DFT results

Formula	Space group	System	Method	Remark	Result
ScTi2PtN	I4/mcm	(100) surface, 11.4 Å film	GAM	-	electronic density of states near the Fermi level (within about 0.2 eV) 0.744 states/eV per atom
CoAl2S4	I41/amd	Ge substituting for Al, 1 in 8	DFT-LDA	not the ground state	total magnetization of the cell 11 μB; max. atomic spin moment ms 2.031 μB
trigonal Cd3ZnS3Te	P3m1, No. 156	(11-20) slab, 6.2 Å thick layer	HISS	doubtful: it includes the strain energy of another functional's geometry	E_surf 0.28 J/m^2
hexagonal Nb-Pd-Al compound Nb3Pd2Al3	P-62m, No. 189	-	r²SCAN	-	cell parameter a 7.379 Å; c 2.861 Å; crystallographic density Dx 7.046 g/cm3; average nearest-neighbor distance 2.761 Å; mean nearest-neighbour (NN) distance of niobium for a coordination number of 12 2.856 Å